{"formula": "amorphous InGaZnO4 of low density (5.24 g/cm³)", "case": "O atom (bonded to 2 In and 2 Zn; to 2 In and 1 Zn without the defect; 2.48 Å from the defect) at an O vacancy holding one H (charge -1; as H on metal; the missing O was bonded to 1 In, 1 Ga and 1 Zn; nearest metals In at 1.5 Å, Ga at 1.7 Å, Zn at 1.9 Å, Zn at 3.4 Å and Zn at 3.4 Å)", "xc": "DFT (r2SCAN)", "remark": "not checked against measurements; a learned potential made the glass; metals trap two of the electrons, and in HSE06 such forms are almost never as stable as charge +1; without the cell's charged background, about 0.2 eV higher per unit of positive charge; with the core hole its sign may differ", "initial-state oxygen 1s core-electron binding energy minus its mean value in the film without defects [eV]": -0.57, "O 1s binding energy shift in the initial-state approximation, relative to the same atom without the defect [eV]": 0.28}